First-principles data

- AuPd$_3$In$_4$ in P3m1: DFT (PBEsol) formation energy -0.2 eV per atom